formula, space group, functional, result
tetragonal NiBa2F6, I4/mmm, r2SCAN+U, basal-plane hole effective mass 10 m0; hole effective mass along c 42 m0
monoclinic Ni5Li7O12, C2, r2SCAN+U, "mh* along a 3.4 m0; b-axis hole mass mh,b 18 m0"
tetragonal Au2RaF12, P-4m2, r2SCAN+rVV10, basal-plane hole effective mass 3.2 m0; hole effective mass along c 7.1 m0
tetragonal Ga2GeSe, I-42d, r2SCAN meta-GGA, basal-plane hole effective mass 0.49 m0; hole effective mass along c 0.58 m0
SrCeN2, R-3m, r2SCAN meta-GGA, basal-plane hole effective mass 1.0 m0; hole effective mass along c 1.4 m0
K2La2IrO7, R-3c, r2SCAN meta-GGA, basal-plane hole effective mass 6.0 m0
rhombohedral CrCoO3, R-3, r2SCAN+U, basal-plane hole effective mass 6.6 m0; hole effective mass along c 3.8 m0
monoclinic Ag2B2SeS3, C2, r2SCAN meta-GGA, "hole effective mass at 23° from the normal to the bc plane 0.86 m0; b-axis hole mass mh,b 1.1 m0; hole band mass in a direction inclined at 23° to [001] 1.5 m0"